- Gd<sub>2</sub>O<sub>6</sub>S [C2/c]: r2SCAN average volume per atom 12 Å^3/atom
- LaZrSn [I4/mmm]: r2SCAN average volume per atom 29 Å^3/atom
- hexagonal ErGe6Mn6 [P6/mmm]: r2SCAN average volume per atom 14 Å^3/atom
- GaZn<sub>7</sub>Y<sub>2</sub> [P-4m2]: r2SCAN average volume per atom 18 Å^3/atom
- PdFrIO<sub>6</sub> [P312]: r2SCAN average volume per atom 18 Å^3/atom
- Ru<sub>5</sub>Si<sub>3</sub> [Cm]: r2SCAN average volume per atom 13 Å^3/atom
- ZnCuNiTi [F-43m]: r2SCAN average volume per atom 13 Å^3/atom
- Al<sub>4</sub>Zn<sub>3</sub>AuBa<sub>2</sub> [P-4m2]: r2SCAN average volume per atom 23 Å^3/atom
- Sr<sub>3</sub>Ni<sub>2</sub>CmO<sub>8</sub> [Amm2]: r2SCAN+U average volume per atom 13 Å^3/atom
- C10H9NO6Zn [P-1]: r2SCAN+rVV10 average volume per atom 9 Å^3/atom
- Ga<sub>3</sub>CuCo<sub>2</sub> [P4/mmm]: r2SCAN average volume per atom 12 Å^3/atom
- Au<sub>5</sub>K<sub>7</sub>O<sub>2</sub> [Immm]: r2SCAN average volume per atom 28 Å^3/atom
- Ru<sub>3</sub>Ta [Pm-3m]: r2SCAN average volume per atom 15 Å^3/atom
- hexagonal BFe4Tm [P6/mmm]: r2SCAN average volume per atom 13 Å^3/atom
- Ru<sub>2</sub>ScY<sub>2</sub> [Immm]: r2SCAN average volume per atom 21 Å^3/atom
- Co<sub>3</sub>MnTi<sub>4</sub> [P4/mmm]: r2SCAN average volume per atom 13 Å^3/atom
- ZnY<sub>2</sub>BaS<sub>5</sub> [I4/mcm]: r2SCAN average volume per atom 22 Å^3/atom
- TcMnO<sub>4</sub>F [C2/m]: r2SCAN+U average volume per atom 16 Å^3/atom
- YTlCl<sub>6</sub> [R-3]: r2SCAN+rVV10 average volume per atom 26 Å^3/atom
- SnNa<sub>2</sub>GeO<sub>5</sub> [P4/nmm]: r2SCAN average volume per atom 13 Å^3/atom
- RbLiThSe3 [Cmcm]: r2SCAN+rVV10 average volume per atom 29 Å^3/atom
- TlCsCO<sub>3</sub> [C2/m]: r2SCAN average volume per atom 22 Å^3/atom
- Au<sub>2</sub>Pt<sub>2</sub>Sc<sub>5</sub> [Cmce]: r2SCAN average volume per atom 20 Å^3/atom
- PbS<sub>3</sub>O<sub>10</sub> [Pbcn]: r2SCAN average volume per atom 14 Å^3/atom
- Fe2Ni3Pt [C2/m]: r2SCAN average volume per atom 12 Å^3/atom
- InHgKCl<sub>6</sub> [P-31c]: r2SCAN+rVV10 average volume per atom 29 Å^3/atom
- AuCeI<sub>6</sub> [P-1]: r2SCAN+rVV10 average volume per atom 41 Å^3/atom
- CoYLa [P2<sub>1</sub>/m]: r2SCAN average volume per atom 27 Å^3/atom
- KCuCm<sub>2</sub>Se<sub>4</sub> [Cmcm]: r2SCAN+rVV10 average volume per atom 26 Å^3/atom
- monoclinic Cl8Li2MnSn [P2/m]: r2SCAN+U+rVV10 average volume per atom 22 Å^3/atom
- RuMnHf<sub>2</sub> [P4/mmm]: r2SCAN average volume per atom 17 Å^3/atom
- Pt<sub>4</sub>ScLa<sub>2</sub>Ge<sub>3</sub> [P-4m2]: r2SCAN average volume per atom 20 Å^3/atom